LDA predicts that AsS2 (P6_3/mmc) has a formation enthalpy of 0.1 eV per atom. mBEEF gives ReMoTe4 (P-6m2) (remark: doubtful: it includes the strain energy of another functional's geometry) a formation enthalpy of 0.0 eV per atom. PBEsol gives AuAsO2 (C2/m) a formation enthalpy of -0.6 eV per atom. WC gives LiAg2NbSe4 (P-42m) a formation enthalpy of -0.6 eV per atom. PBEsol predicts that ZnHg2Mg2Se5 (I-4m2) has a formation enthalpy of -0.7 eV per atom. AM05 predicts that NiPtCoCu3 (P4mm) has a formation enthalpy of 0.1 eV per atom. GAM predicts that Sc2TlRbTe4 (P-6m2) has a formation enthalpy of -0.7 eV per atom. PBEsol gives LaRuIrAsP (C2221) a formation enthalpy of -0.9 eV per atom. PET-OMat-S (machine-learned potential) predicts that Al2TiTa2W3 (Pm) has a formation enthalpy of -0.1 eV per atom. r2SCAN gives SnIn5Sb2AsTe (P1) a formation enthalpy of -0.3 eV per atom. PET-MAD-S 1.6 (machine-learned potential) predicts that PtSeS (P2/m) (P2/m order with 58% unlike pairs) (remark: doubtful: it includes the strain energy of another functional's geometry) has a formation enthalpy of -0.5 eV per atom. MS2 gives HfLa2CaO6 (R-3) a formation enthalpy of -3.6 eV per atom.